DFT results

a dielectric-dependent hybrid+SOC gives KTaO3/Ba0.5Ca0.5Hf0.5Ti0.5O3 on Ba0.5Ca0.5Hf0.5Ti0.5O3(001) a VBO (first layer relative to the second layer) of 0.040 eV, a theoretical energy gap of the first layer of 3.768 eV and a theoretical energy gap of the second layer of 4.558 eV.